We ran PBEsol on Nb4CrFeB4 in P4/m and found that its density of states within about 0.2 eV of the Fermi energy is 0.418 states/eV per atom, its spin polarization near EF is 27.44 % and its maximum atom-resolved spin moment is 1.680 Bohr magnetons.

When orthorhombic C8O4Te2 in Pnnm is calculated with r2SCAN+D3(BJ), the average volume per atom is 16 Å^3/atom.

We ran PBEsol on Mn3CdO4 in R-3m and found that its mass per unit volume is 6.330 g/cm³, its average nearest-neighbor distance ⟨dNN⟩ is 2.237 Å, its a is 6.378 Å, its c-axis length is 7.624 Å and its avg. NN distance at the Mn site (6 neighbors) is 2.237 Å.

We ran rMS-RPBEl on hexagonal AlHf4C2As in P-6m2 (remark: doubtful: it includes the strain energy of another functional's geometry) and found that its formation enthalpy is -0.9 eV/atom.

We ran rev-vdW-DF2 on monoclinic calcium bismuth fluoride CaBiF6 in C2/m and found that its average volume per atom is 16 Å^3/atom.

We ran r2SCAN on Cu2B2S3Se in Pc (+3% uniaxial strain along [100]) and found that its photon energy at which the absorption coefficient reaches 10 μm⁻¹ is 2.969 eV, its optical reflectivity at a wavelength of 589 nm is 27.06 %, its 589 nm refractive index is 3.169, its imaginary part of the refractive index at 589 nm is 0.001, its 193 nm refractive index is 2.675 and its imaginary part of the refractive index at 193 nm is 1.238.

We ran PET-OMat-S (machine-learned potential) on Ti2Mn2Pt2AlGe in P-4m2 and found that its lowest zone-center optical phonon frequency (negative if imaginary) is 93.68 cm^-1.

We ran r2SCAN on monoclinic WMoRuCo5 intermetallic in C2 (-2.4% axial strain in the [010] direction) and found that its density of states within about 0.4 eV of the Fermi energy is 0.843 states/eV per atom, its strain energy is 9.363 meV per atom and its σ_uniaxial (tensile > 0) is -10.75 GPa.

When cubic YAgCuPb intermetallic in F-43m is calculated with rSCAN, the average volume per atom is 21 Å^3/atom.

We ran r2SCAN on tetragonal W3In intermetallic in P4/mmm and found that its formation enthalpy is 0.5 eV/atom.

When tetragonal copper indium germanide Cu9In2Ge in P4/mmm (+2% equibiaxial strain in (110)) is calculated with HISS+SOC, the density of states within about 0.4 eV of the Fermi energy is 0.248 states/eV per atom, the strain energy is 6.986 meV per atom and the avg. in-plane stress (+ = tension) is 3.902 GPa.

We ran PET-OMAD-S (machine-learned potential) on YLuSb in P4/nmm and found that its formation enthalpy is -0.8 eV/atom.

We ran SevenNet-0 (machine-learned potential) on rhombohedral Mn5Al2 intermetallic in R-3m and found that its C44 is 47.48 GPa, its Voigt-Reuss-Hill Poisson ratio ν_VRH is 0.307, its aggregate compressional wave velocity VP is 5.426 km/s, its transverse acoustic velocity vT in polycrystalline form is 2.862 km/s and its Debye temperature from elastic wave velocities is 417.6 K.

When monoclinic Co8Pd3 intermetallic in C2/m is calculated with r2SCAN, the total magnetic moment per atom is 1.5 μ_B/atom.

When rhombohedral calcium manganese chloride Ca2MnCl6 in R-3 is calculated with rev-vdW-DF2, the total magnetic moment per atom is 0.6 μ_B/atom.

We ran HSE06 on Eu2SiN2O2 in P-3m1 (at 2 GPa) (remark: doubtful) and found that its computed VBM–CBM gap is 1.5 eV.

When trigonal tin platinum telluride SnPt3Te8 in P-3m1 (+1% equibiaxial strain in (0001)) is calculated with rev-vdW-DF2, the average volume per atom is 27 Å^3/atom.

We ran r2SCAN on orthorhombic ordered CaMgSi0.5Ge0.5 in Pmn21 and found that its average volume per atom is 23 Å^3/atom.

When orthorhombic vanadium hafnium tantalum silicide VHf2TaSi4 in Pmmm (external pressure of 3 GPa) is calculated with revTPSS, the computed VBM–CBM gap is 0.0 eV.

When tetragonal ZnInAgSiTe4 in I-4 is calculated with PBEsol, the formation enthalpy is 0.0 eV/atom.

When Ba2SrAu in Pmmn is calculated with SG4, the density of states within about 0.2 eV of the Fermi energy is 1.167 states/eV per atom.

We ran PET-OMat-S (machine-learned potential) on Au3Cu3Ga2 in Pmmm and found that its compression modulus is 119 GPa.

We ran PBEsol on orthorhombic BiAsTe in Pnma and found that its average volume per atom is 28 Å^3/atom.

We ran BEEF-vdW on Y4HfN5 in I4/m and found that its computed VBM–CBM gap is 0.0 eV.